Calculated properties

- HfN in Fm-3m, Ga migration by the vacancy mechanism, on N's site, paired with a vacancy of N: RPBE on r2SCAN geometries (remark: not checked against measurements; activation energies built on it missed their lab check) migration barrier (in all three dimensions) 3.26 eV, top of the highest hop in which the guest moves (above the lowest guest-vacancy pair) 3.26 eV